According to PBE0-D3(BJ)//ωB97X-D3(BJ), the gas-phase dissociative electron attachment e⁻ + MgCp(NEt2) → MgCp + NEt2⁻ (remark: not checked against measurements) has a thermochemical threshold energy at 0 K of 2.25 eV.
According to ωB97M-V//ωB97X-D3(BJ), the gas-phase dissociative ionization e⁻ + BMe2(dmae) → BMe(dmae) + CH3⁺ + 2 e⁻ (dmae: 2-dimethylaminoethoxo) (remark: not checked against measurements) has a thermochemical threshold energy at 0 K of 13.94 eV.
At the r2SCAN-D4//ωB97X-D3(BJ) level, the gas-phase dissociative electron attachment e⁻ + GeMe3(dmp) → GeMe2(dmp)⁻ + CH3 (dmp: 3-dimethylaminopropyl) (remark: not checked against measurements) shows a thermochemical threshold energy at 0 K of 1.91 eV.
According to ωB97M-V//ωB97X-D3(BJ), the gas-phase dissociative ionization e⁻ + MgCl(NEtMe) → Mg(NEtMe)⁺ (rearranged) + Cl + 2 e⁻ (remark: not checked against measurements) has a thermochemical threshold energy at 0 K of 11.49 eV.
At the r2SCAN-D4//ωB97X-D3(BJ) level, the gas-phase ion-pair formation e⁻ + Mo(vtms)(CO)5 → Mo(vtms)(CO)4⁻ + CO⁺ + e⁻ (vtms: vinyltrimethylsilane) (remark: not checked against measurements) shows a thermochemical threshold energy at 0 K of 13.49 eV.
According to r2SCAN-D4//ωB97X-D3(BJ), the gas-phase dissociative ionization e⁻ + AlCl(NMe2)2 → AlCl(NMe2) + NMe2⁺ (rearranged) + 2 e⁻ (remark: not checked against measurements) has a thermochemical threshold energy at 0 K of 9.55 eV.
According to B2GP-PLYP-D3(BJ)//ωB97X-D3(BJ), the gas-phase dissociative ionization e⁻ + SnH3(SMe) → SnH3 + SMe⁺ (rearranged) + 2 e⁻ (remark: not checked against measurements) has a thermochemical threshold energy at 0 K of 10.82 eV.
At the PBE0-D3(BJ)//ωB97X-D3(BJ) level, the gas-phase dissociative ionization e⁻ + Cr(CO)5(NCMe) → Cr(CO)4(NCMe)⁺ + CO + 2 e⁻ (NCMe: acetonitrile) (remark: not checked against measurements; the double hybrid and the other functionals disagree; a ground state's spin is unsure) shows a thermochemical threshold energy at 0 K of 8.35 eV.
At the B2GP-PLYP-D3(BJ)//ωB97X-D3(BJ) level, the gas-phase dissociative ionization e⁻ + BBr3(NHMe2) → BBr3 + HNMe2⁺ + 2 e⁻ (remark: not checked against measurements) shows a thermochemical threshold energy at 0 K of 9.64 eV.
At the ωB97M-V//ωB97X-D3(BJ) level, gas-phase ZrCl₃⁺ production via e⁻ + ZrCl₃(NiPr₂) → ZrCl₃⁺ + NiPr₂ + 2e⁻ (remark: not checked against measurements) shows a thermochemical threshold energy at 0 K of 11.83 eV.
According to PBE0-D3(BJ)//ωB97X-D3(BJ), the gas-phase dissociative ionization e⁻ + W(CO)5(py) → W(CO)4(py) + CO⁺ + 2 e⁻ (py: pyridine) (remark: not checked against measurements) has a thermochemical threshold energy at 0 K of 15.88 eV.
At the CCSD(T)//ωB97X-D3(BJ) level, the gas-phase electron-impact dissociative ionization e + NbF₅(NH₃) → NbF₄(NH₃)⁺ + F + 2e (remark: not checked against measurements) shows a thermochemical threshold energy at 0 K of 12.66 eV.
At the CCSD(T)//ωB97X-D3(BJ) level, the gas-phase dissociative ionization e⁻ + V(NMe2) → V + NMe2⁺ (rearranged) + 2 e⁻ (remark: not checked against measurements; a ground state's spin is unsure) shows a thermochemical threshold energy at 0 K of 8.72 eV.
According to r2SCAN-D4//ωB97X-D3(BJ), the gas-phase dissociative electron attachment e⁻ + NbCl5(thf) → NbCl4(thf)⁻ + Cl (thf: tetrahydrofuran) (remark: not checked against measurements) has a thermochemical threshold energy at 0 K of 1.17 eV.
At the CCSD(T)//ωB97X-D3(BJ) level, the gas-phase ion-pair formation e⁻ + Co(NMe2) → Co⁻ + NMe2⁺ (rearranged) + e⁻ (remark: not checked against measurements; a ground state's spin is unsure) shows a thermochemical threshold energy at 0 K of 7.29 eV.
At the B2GP-PLYP-D3(BJ)//ωB97X-D3(BJ) level, the dissociative (e,2e) ionization of gas-phase Fe(CO)₄(PF₃) to PF₃⁺ and neutral Fe(CO)₄ (remark: not checked against measurements; the double hybrid and the other functionals disagree; a ground state's spin is unsure; spin-contaminated) shows a thermochemical threshold energy at 0 K of 14.67 eV.